Computed values

crystal  theory  remark  result
the gas-phase reaction GeH3(vinyl) → GeH2 + C2H4  CCSD(T)//PBE0-D3(BJ)  not checked against measurements  ΔH‡ (298 K), one step 235.7 kJ/mol
homogeneous gas reaction in which Rh(CH2CHCH2)(CO)2 oxidatively adds CH3CH2I to afford Rh(CH2CHCH2)(C2H5)I(CO)2  PW6B95-D3(BJ)//ωB97X-D3(BJ)  the same calculation in ωB97M-V missed its lab check on activation energies; backside and radical paths weren't searched  activation enthalpy ΔH‡ at 298 K for the singlet pathway from isolated reactants 135.1 kJ/mol